Ti7N8 (R-3m) by r2SCAN meta-GGA → magnetic moment 0.00 μ_B/atom
Hf3H2S2 (I-4m2) by r2SCAN meta-GGA → magnetic moment 0.00 μ_B/atom
K2Hf(AsO4)2 (P-3) by r2SCAN meta-GGA → magnetic moment 0.00 μ_B/atom
LiCu7Mo3O16(ClO4) (Pm) by r²SCANh (remark: the magnetic order is undecided) → magnetic moment 0.03 μ_B/atom
CaAg2SnO4 (C2/c) by r²SCAN+rVV10 → magnetic moment 0.00 μ_B/atom
Ta9S5 (Aem2) by r2SCAN meta-GGA → magnetic moment 0.00 μ_B/atom
WMoTeSe3 (Pm) by HSE06 hybrid DFT → magnetic moment 0.00 μ_B/atom
Sc7Al9O24 (Cm) by r2SCAN meta-GGA → magnetic moment 0.00 μ_B/atom
Sc15HfO24 (R-3) by r2SCAN meta-GGA → magnetic moment 0.00 μ_B/atom
AlP (Pbam) by r²SCAN+rVV10 → magnetic moment 0.00 μ_B/atom
Os2Al2Si (I4mm) by r2SCAN meta-GGA → magnetic moment 0.00 μ_B/atom
Ga3AsSe3 (Pc) by r²SCAN+rVV10 → magnetic moment 0.00 μ_B/atom